Compound & Case & Method & Remark & Result \\
\hline
SiC (4H polytype, (000-1) surface, each top C singly H-terminated) & etch step (*Si)3CH + NF2(g) → (*Si)3C• + NHF2(g) (NF2• taking H), A$_{cell}$ = 0.98 nm² & HSE06-D3(BJ)//r2SCAN+rVV10 & on the hexagonally stacked one of this polytype's two terraces & lowest unoccupied level of the slab (after the step, with any gaseous product gone, relative to vacuum) -2.72 eV \\
Sb_4 cluster on the bare buckled-dimer Si(100) surface in its p(2×2) cell & lowest-energy structure found, unreacted with the surface & r2SCAN+rVV10 & this method missed its lab check & binding energy per atom against free atoms (positive if bound) 3.55 eV; energy to split into adsorbed clusters of 2 and 2 atoms -0.80 eV \\
clean m-HfO$_{2}$(-111) & O atom (bonded to H and C, and to Hf of the surface; donating an H bond to O) of intact adsorbed CF3COOH, coverage 0.76 × 10¹⁴ cm⁻² & r2SCAN ΔSCF on r2SCAN+rVV10 geometries & not checked against measurements; at best metastable, as a reacted form is lower; a bond of the surface opens & core-level O 1s binding-energy shift (relative to O bonded to H and C in gaseous CF3COOH) -3.29 eV; initial-state part of the O 1s shift (relative to O bonded to H and C in gaseous CF3COOH) -1.05 eV; final-state (screening) part of the O 1s shift (relative to O bonded to H and C in gaseous CF3COOH) -2.24 eV \\
an O vacancy with added S near the interface of orthorhombic Hf0.5Zr0.5O2(100) on amorphous SiO2 & 0.7 Å into the orthorhombic Hf0.5Zr0.5O2 from interface 1 & HSE06 & one site in one model & net spin moment (charge state +4) 0.00 μB; length of the S atom's shortest bond, to O (charge state +4) 1.567 Å; intrinsic atomic orbital (IAO) charge of the S atom (charge state +4) 0.91 e \\
low quartz (silicon dioxide) & Mg substituting for Si adjacent to N substituting for O, ground-state configuration in each charge state & HSE06 & the supercell may bias an open shell's anisotropy; depends on the cell's size; not checked against measurements & lowest principal value of the elastic dipole (positive if it expands the crystal) (charge +1, Fermi level at the valence band top) -21.7 eV; middle principal value of the elastic dipole (positive if it expands the crystal) (charge +1, Fermi level at the valence band top) 4.5 eV; highest principal value of the elastic dipole (positive if it expands the crystal) (charge +1, Fermi level at the valence band top) 5.3 eV \\
CH$_{3}$OH* + F* → CH$_{3}$O* + HF* on Ru(0001) predosed to 11.8 F per nm² & slab cell with a surface area of 1.02 nm² & RPBE//rev-vdW-DF2 & only an estimate, as no saddle converged; it binds differently on the clean surface & energy of the transition state less that on the clean surface, both relative to the gas 1.58 eV \\
SiH3SiHSiH3 adsorbed on Si-terminated C54-TiSi2(111) precovered with 1.7 C6H6 per nm² & 1.82 nm² cell & RPBE//rev-vdW-DF2 & the same calculation in rev-vdW-DF2 missed its lab check on clean surfaces; an adsorbate has partly split; the clean surface's cell may differ in width & change in adsorption energy from the clean surface (positive if weaker) 0.19 eV \\
the reaction CHCHCHCHCCH* → CHCCHCHCCH* + H* on W(110) & - & rev-vdW-DF2 & this method missed its lab check & activation barrier from the adsorbed reactant 0.47 eV \\